Calculated properties

[r2SCAN+rVV10] methylated amorphous SiO2 with 2.8 Si-CH3/nm² and 1.4 OH/nm² (model of SiOCH), reaction O-H* + MoO2Cl2 → O-MoO2Cl* + HCl at a full inhibitor layer of acetic acid (bound by AcOH + OH* → C2H3O2* + H2O; 0.7 per nm²), 1.45 nm² cell (remark: one patch of a glass that a learned potential made; the slab may have a lower form): H–Cl distance between the reacting atoms in the transition state = 1.46 angstrom, Mo–O distance between the reacting atoms in the transition state = 2.01 angstrom, O–H distance between the reacting atoms in the transition state = 1.32 angstrom, Mo–Cl distance between the reacting atoms in the transition state = 2.79 angstrom